Computed values

[optB88-vdW] GaAl3SbAs3 [Amm2] (remark: doubtful: it includes the strain energy of another functional's geometry): energy of mixing from GaAl3As4 and GaAl3Sb4 in the Amm2 structure = 37.77 meV/atom